Simulation summary

crystal & space group & system & functional & remark & result \\
\hline
ScVO$_{4}$ & Cmcm, #63 & Sc-on-vanadium antisite (Sc$_\text{V}$) & r2SCAN with HSE06 band edges & - & number of singly occupied orbitals in the +4 charge state 0.00; number of singly occupied orbitals in the +3 charge state 1; number of singly occupied orbitals in the +2 charge state 0.00; number of singly occupied orbitals in the +1 charge state 1; number of singly occupied orbitals in the 0 charge state 0.00; number of singly occupied orbitals in the -2 charge state 0.00 \\
WOF$_{4}$ & I4, #79 & vacant O site (VO) & r2SCAN+rVV10 with HSE06 band edges & further charges may be stable & number of singly occupied orbitals in the +2 charge state 0.00; number of singly occupied orbitals in the +1 charge state 1 \\
B-Ta$_{2}$O$_{5}$ & C2/c, #15 & C atom occupying an O lattice site (CO), 8f site at (0.11, 0.45, 0.97) & r2SCAN with HSE06 band edges & - & number of singly occupied orbitals in the +4 charge state 0.00; number of singly occupied orbitals in the +2 charge state 0.00; number of singly occupied orbitals in the +1 charge state 1; number of singly occupied orbitals in the 0 charge state 0.00; number of singly occupied orbitals in the -2 charge state 0.00 \\
Ag2SiO3 & P212121 & Si vacancy & r2SCAN with HSE06 band edges & - & number of singly occupied orbitals in the +1 charge state 1; number of singly occupied orbitals in the 0 charge state 4; number of singly occupied orbitals in the -2 charge state 2; number of singly occupied orbitals in the -3 charge state 1 \\
PrInO$_{3}$ perovskite & - & vacant In site (VIn) & r2SCAN with HSE06 band edges & further charges may be stable & number of singly occupied orbitals in the +1 charge state 0.00; number of singly occupied orbitals in the -2 charge state 1; number of singly occupied orbitals in the -3 charge state 0.00 \\
BaCa$_{2}$MgSi$_{2}$O$_{8}$ & P-3, #147 & vacant O site (VO), 6g site at (0.12, 0.35, 0.68) & r2SCAN with HSE06 band edges & further charges may be stable & number of singly occupied orbitals in the +2 charge state 0.00; number of singly occupied orbitals in the 0 charge state 0.00; number of singly occupied orbitals in the -1 charge state 1; number of singly occupied orbitals in the -2 charge state 0.00 \\
NaLaGa$_{4}$S$_{8}$ & Fddd, #70 & vacant Na site (VNa) & r2SCAN with HSE06 band edges & further charges may be stable & number of singly occupied orbitals in the 0 charge state 1; number of singly occupied orbitals in the -1 charge state 0.00 \\
CdZnTe$_{2}$ & I-42d, #122 & native Cd interstitial (Cd$_\text{i}$) & r2SCAN+rVV10 with HSE06 band edges & further charges may be stable & number of singly occupied orbitals in the +2 charge state 0.00; number of singly occupied orbitals in the +1 charge state 1; number of singly occupied orbitals in the 0 charge state 0.00 \\
NaTa$_{3}$O$_{8}$ & Ibam, #72 & vacant Ta site (VTa), on the 8j site with fractional coordinates 0.24, 0.26, 0 & r2SCAN with HSE06 band edges & further charges may be stable & number of singly occupied orbitals in the +3 charge state 0.00; number of singly occupied orbitals in the +2 charge state 1; number of singly occupied orbitals in the 0 charge state 1; number of singly occupied orbitals in the -1 charge state 0.00; number of singly occupied orbitals in the -5 charge state 0.00 \\
CaIn$_{2}$F$_{8}$ & C2/m, #12 & Zr atom occupying an In lattice site (ZrIn) & r2SCAN with HSE06 band edges & further charges may be stable & number of singly occupied orbitals in the +1 charge state 0.00; number of singly occupied orbitals in the 0 charge state 1 \\
ZnIn$_{2}$TeSe$_{3}$ & P1, #1 & Mg atom occupying an In lattice site (MgIn), position 1a, x/a = 0.49, y/b = 0.52, z/c = 0.0 & r2SCAN+rVV10 with HSE06 band edges & further charges may be stable & number of singly occupied orbitals in the 0 charge state 1; number of singly occupied orbitals in the -1 charge state 0.00 \\
diamond-cubic Ge & - & substitutional Mo (MoGe) & r2SCAN with HSE06 band edges & further charges may be stable & number of singly occupied orbitals in the 0 charge state 2 \\
Ge$_{8}$Se$_{7}$S & P-1, #2 & Ga atom occupying a Ge lattice site (GaGe), 2i Wyckoff site with reduced coordinates (0.35, 0.46, 0.12) & r2SCAN+rVV10 with HSE06 band edges & - & number of singly occupied orbitals in the +1 charge state 0.00; number of singly occupied orbitals in the 0 charge state 1; number of singly occupied orbitals in the -1 charge state 0.00 \\
Ag$_{2}$Ga$_{2}$Se$_{3}$S & C2, #5 & vacant Se site (VSe), Wyckoff position 4c at (0.24, 0.24, 0.27) & r2SCAN with HSE06 band edges & - & number of singly occupied orbitals in the +2 charge state 0.00; number of singly occupied orbitals in the 0 charge state 0.00; number of singly occupied orbitals in the -1 charge state 1 \\
MgHf$_{2}$O$_{5}$ & Cmcm, #63 & vacant Mg site (VMg) & r2SCAN with HSE06 band edges & - & number of singly occupied orbitals in the +3 charge state 1; number of singly occupied orbitals in the +2 charge state 0.00; number of singly occupied orbitals in the +1 charge state 1; number of singly occupied orbitals in the 0 charge state 0.00; number of singly occupied orbitals in the -1 charge state 1; number of singly occupied orbitals in the -2 charge state 0.00 \\
Sr$_{2}$GeO$_{4}$ & Pna2$_{1}$, #33 & La atom occupying a Sr lattice site (LaSr), position 4a, x/a = 0.13, y/b = 0.73, z/c = 0.77 & r2SCAN with HSE06 band edges & - & number of singly occupied orbitals in the +1 charge state 0.00; number of singly occupied orbitals in the 0 charge state 1; number of singly occupied orbitals in the -1 charge state 0.00 \\
B4 ZnO & - & Ag atom occupying a Zn lattice site (AgZn) & r2SCAN with HSE06 band edges & further charges may be stable & number of singly occupied orbitals in the 0 charge state 1; number of singly occupied orbitals in the -1 charge state 0.00 \\
Ba$_{2}$Mg(BO$_{3}$)$_{2}$ & R-3m, #166 & Ba-on-Mg antisite (BaMg) & r2SCAN with HSE06 band edges & further charges may be stable & number of singly occupied orbitals in the 0 charge state 0.00; number of singly occupied orbitals in the -1 charge state 1; number of singly occupied orbitals in the -3 charge state 1; number of singly occupied orbitals in the -4 charge state 0.00 \\
In6MoO12 & R-3 & Mg on In's site & r2SCAN with HSE06 band edges & - & number of singly occupied orbitals in the +1 charge state 0.00; number of singly occupied orbitals in the 0 charge state 1; number of singly occupied orbitals in the -1 charge state 0.00 \\
Ba7Zr(BO3)6 & R-3 & N on O's site, site 18f at 0.04 0.15 0.38 & r2SCAN with HSE06 band edges & - & number of singly occupied orbitals in the +1 charge state 0.00; number of singly occupied orbitals in the 0 charge state 1; number of singly occupied orbitals in the -1 charge state 0.00 \\
Zn$_{3}$(AsO$_{4}$)$_{2}$ & P2$_{1}$/c, #14 & Co atom occupying a Zn lattice site (CoZn), position 2a, x/a = 0, y/b = 0, z/c = 0 & r2SCAN with HSE06 band edges & further charges may be stable & number of singly occupied orbitals in the +1 charge state 4; number of singly occupied orbitals in the 0 charge state 3 \\
Ba$_{2}$GaGeN & P2$_{1}$/m, #11 & B atom occupying a Ge lattice site (BGe) & r2SCAN+rVV10 with HSE06 band edges & - & number of singly occupied orbitals in the 0 charge state 1; number of singly occupied orbitals in the -1 charge state 0.00 \\
Mg$_{4}$TeSe$_{3}$ & R3m, #160 & N atom occupying a Te lattice site (NTe) & r2SCAN+rVV10 with HSE06 band edges & further charges may be stable & number of singly occupied orbitals in the 0 charge state 1; number of singly occupied orbitals in the -1 charge state 0.00 \\
LaInS3 & Pnma & La on In's site & r2SCAN with HSE06 band edges & - & number of singly occupied orbitals in the +2 charge state 0.00; number of singly occupied orbitals in the +1 charge state 1; number of singly occupied orbitals in the 0 charge state 0.00 \\